ScTaInC (P6_3mc) (ε_biax = -1.6% in the (0001) plane) was studied in DFT-PBEsol, where its average volume per atom equals 15.9 Å³/atom. SiGa (F-43m) was studied in DFT (LDA), where its average volume per atom equals 21.1 Å³/atom. Within PBE+U, pyrochlore Y2V2O7 is found to have an average volume per atom of 11.7 Å³/atom. Ru5Rh (Pmm2) was studied in DFT-r2SCAN, where its average volume per atom equals 13.5 Å³/atom. Na2GaAlO4 (Pc) was studied in DFT-PBEsol, where its average volume per atom equals 12.8 Å³/atom. Within MACE-MPA-0+D3(BJ) (machine-learned potential), ordered Ge0.25Si0.75O2 (P321) (ε_biax = -2% in the (0001) plane) is found to have an average volume per atom of 15.7 Å³/atom. TiCoSi (P-62m) (+1% uniaxial strain along [1-100]) was studied in DFT-PBEsol, where its average volume per atom equals 12.6 Å³/atom. AlGaMgO4 (R3m) (ε_biax = -1.2% in the (11-20) plane) was studied in PET-MAD-S 1.6 (machine-learned potential), where its average volume per atom equals 10.2 Å³/atom.